PBEsol on rescaled r2SCAN geometries predicts that (100) cleavage through a layer of substitutional Cu on Ti sites in TiN in Fm-3m (Cu coverage 2.79 nm⁻², i.e. 1 per 4 surface primitive cells, neutral supercell, 2.12 Å interplanar spacing at the cut, both fracture faces terminated by Ti and N) (remark: not checked against measurements) has a change in the rigid work of separation per Cu atom (from the pure crystal's) of -0.56 eV, a peak traction (in rigid separation, estimated at r2SCAN's peak opening) of 30.5 GPa and a relative change in the peak traction (from the pure crystal's, estimated at r2SCAN's peak opening) of -9.0 %.